Simulation summary

Si-I, complex formed by substitutional Al and substitutional Zn (Al_Si–Zn_Si), charge 0, spin 1/2, about Cs symmetry, nucleus: Si with 3 Si at 2.32 to 2.37 Å and 1 Zn at 2.39 Å, with the most spin, mean of 2 alike; DD-PBE0 on HSE06 geometries (remark: the cell is far too small for this state; the isotropic part lacks core polarization); isotropic ²⁹Si hyperfine parameter A_iso: -26.7 MHz; ²⁹Si anisotropic HFCC A_aniso (A∥ = A_iso + 2A_aniso): -13.7 MHz
4H-SiC, carbon–silicon divacancy (V_C–V_Si), 4H polytype, charge +1, spin 3/2, on the hexagonal site of C and the hexagonal site of Si, about C3v symmetry, nucleus: Si with 4 C at 1.84 to 1.90 Å, 1.84 Å from the atom with the most spin, mean of 6 alike; PBEsol on HSE06 geometries (remark: a state with opposed spins is lower; not HSE06's ground state; not a gapped ground state in this method; the isotropic part lacks core polarization); isotropic ²⁹Si hyperfine parameter A_iso: 8.17 MHz; ²⁹Si anisotropic HFCC A_aniso (A∥ = A_iso + 2A_aniso): 0.05 MHz